DFT results

formula	symmetry	functional	result
Co2InGa	P4/mmm	r²SCAN	lightness in the CIE L*a*b* color space 74; CIELAB a* 2; colour coordinate b* 2; chroma (C*<sub>ab</sub>) 3
Fr<sub>2</sub>RbNbTe<sub>4</sub>	I-42m	r2SCAN+rVV10	5p orbital population per Te atom (occupied states) 4.7; occupied Te 5p band centre relative to the VBM -1.14 eV